[r2SCAN+rVV10] tetragonal (P42/nmc) ZrO2, clamped to the polar phase's (101) plane at +2% biaxial strain, in its own lowest orientation: mean Born dynamical charge of Zr = 5.41 e, mean Born dynamical charge of O = -2.70 e